When a neutral missing tantalum atom in TaSiC2 (P6_3mc) (relative to the pure elements, supercell of 32 atoms) is calculated with DFT (LDA) (remark: doubtful: it includes the strain energy of another functional's geometry), the ΔEf is 4.19 eV.

When a two-dimensional crystal of As2Se3 (C2/m) (1-layer-thick film) is calculated with PBE+D3, the direction-averaged hole mass mh (harmonic mean) is 0.443 m₀.

When NbReSi (P31m) is calculated with DFT-PBE, the cell length a is 6.864 Å and the lattice constant c is 3.314 Å.

We ran PW91 on the (11-20) HfZr surface (P-6m2) (9.5 Å thick film) and found that its calculated VBM–CBM gap is 0.00 eV.